Calculated properties

* MgIrP (Pnma): r²SCAN average atomic basin volume of magnesium from Bader analysis 5.4 Å^3, average atomic basin volume of iridium from Bader analysis 22.0 Å^3, average atomic basin volume of phosphorus from Bader analysis 17.0 Å^3
* orthorhombic C₄H₈Cl₃MnN (Cmc2₁): HSE calculated smallest direct gap 5.36 eV
* Sc6InS4 (Cmcm): r²SCAN (remark: metallic, and in good metals electrons carry most of the heat) electronic contribution to the thermal conductivity at 300 K (Wiedemann–Franz law) 7.6 W/(m K), B/G ratio 1.83, longitudinal wave speed cL 6.34 km s⁻¹, shear sound velocity 3.56 km s⁻¹, mean sound velocity vm 3.97 km s⁻¹, characteristic Debye temperature Θ 439 K, minimum lattice thermal conductivity 1.0 W/(m K)
* hexagonal Y-Pt-Au-In compound Y₃Pt₂AuIn₃ (P6̄2m): r²SCAN average atomic basin volume of yttrium from Bader analysis 15.4 Å^3, average atomic basin volume of platinum from Bader analysis 29.2 Å^3, average atomic basin volume of gold from Bader analysis 25.9 Å^3, average atomic basin volume of indium from Bader analysis 22.4 Å^3